Calculated properties

compound, case, method, remark, upper bound on log10(k_∞/cm³ molecule⁻¹ s⁻¹) at 100 °C, upper bound on log10(k_∞/cm³ molecule⁻¹ s⁻¹) at 200 °C, upper bound on log10(k_∞/cm³ molecule⁻¹ s⁻¹) at 300 °C, upper bound on log10(k_∞/cm³ molecule⁻¹ s⁻¹) at 400 °C
gas-phase protolysis Ni(acac)2 + HN(CH3)2 → Ni(N(CH3)2)(acac) + Hacac, "Hacac: acetylacetone (enol), acac: acetylacetonate", collision-limit rate theory on ωB97M-V//ωB97X-D3(BJ), "this method missed its lab check on rates; no saddle was found, and the real rate may be far lower; a ground state's spin is unsure", -25.1, -21.5, -19.2, -17.6
the gas-phase protolysis TiHI3 + H2 → TiH2I2 + HI, -, collision-limit rate theory on PBE0-D3(BJ)//ωB97X-D3(BJ), "the same calculation in ωB97M-V missed its lab check on rates; no saddle was found, and the real rate may be far lower; the pair may lose H2 instead", -33.0, -27.5, -24.0, -21.5
gas-phase ligand exchange between TaH2Cl3 and AlH3 to form TaH3Cl2 and AlH2Cl, -, collision-limit rate theory on ωB97M-V//ωB97X-D3(BJ), "not checked against measurements; no saddle was found, and the real rate may be far lower; the pair may be trapped as a complex", -9.4, -9.3, -9.3, -9.2
the gas-phase ligand exchange Ir(cod)Cp + AlCl3 → Ir(cod)Cl + AlCpCl2, "cod: 1,5-cyclooctadiene", collision-limit rate theory on PBE0-D3(BJ)//ωB97X-D3(BJ), "not checked against measurements; no saddle was found, and the real rate may be far lower; one step's saddle wasn't found in DFT", -28.2, -23.9, -21.0, -19.0
In(CH3O)F2 + CH3OH → In(CH3O)2F + HF (gas-phase protonolysis), -, collision-limit rate theory on PBE0-D3(BJ)//ωB97X-D3(BJ), "the same calculation in ωB97M-V missed its lab check on rates; no saddle was found, and the real rate may be far lower", -14.3, -13.5, -13.0, -12.7
the gas-phase ligand exchange WOF4 + AlI3 → WOF3I + AlFI2, -, collision-limit rate theory on PW6B95-D3(BJ)//ωB97X-D3(BJ), "not checked against measurements; no saddle was found, and the real rate may be far lower", -9.8, -9.8, -9.7, -9.7
gas-phase abstraction Rh(EtCp)(CO)2 + Cl → Rh(cyclo[C(CHCH3)CHCHCHCH])(CO)2 + HCl, -, collision theory for hard spheres 5 Å across, "not checked against measurements; no saddle was found, and the real rate may be far lower", -9.4, -9.4, -9.3, -9.3
gas-phase ligand exchange between TiHBr3 and BH3 to form TiH2Br2 and BH2Br, -, collision-limit rate theory on PW6B95-D3(BJ)//ωB97X-D3(BJ), "not checked against measurements; no saddle was found, and the real rate may be far lower; the pair may be trapped as a complex", -23.6, -20.2, -18.0, -16.5
RhCl(CO)2 + HBr → RhBr(CO)2 + HCl (gas-phase protonolysis), -, collision-limit rate theory on CCSD(T)//ωB97X-D3(BJ), "the same calculation in ωB97M-V missed its lab check on rates; no saddle was found, and the real rate may be far lower", -9.5, -9.5, -9.4, -9.4
vapor-phase conversion of RhCl(CO)2 into RhH(SiCl3)Cl(CO)2 via SiHCl3 oxidative addition, -, collision-limit rate theory on PBE0-D3(BJ)//ωB97X-D3(BJ), "the same calculation in ωB97M-V missed its lab check on rates; no saddle was found, and the real rate may be far lower; may be far slower at low pressure", -9.6, -9.6, -9.5, -9.5
gas-phase ligand exchange between HfH3I and BH3 to form HfH4 and BH2I, -, collision-limit rate theory on PBE0-D3(BJ)//ωB97X-D3(BJ), "not checked against measurements; no saddle was found, and the real rate may be far lower; the pair may be trapped as a complex", -27.3, -23.5, -21.1, -19.3